First-principles data

Formula, Space group, System, Functional, Remark, Total (electronic + ionic) dielectric constant
Au₂K₂RbCsSb₂, Pm, -1% biaxial strain in the (001) plane, GGA-PBEsol, doubtful, 14